Computed values

r2SCAN+rVV10 gives the reaction SbH3(g) → SbH2* + H* (dissociative adsorption; SbH2 goes to the Ge atom and H to the Sn atom) at the two atoms of one dimer (bare Ge and bare Sn) on clean Ge(001)-(2×1) (in-plane supercell area 2.56 nm²) a length of the new Sb-Ge bond in the product of 2.64 Å and a length of the new H-Sn bond in the product of 1.72 Å.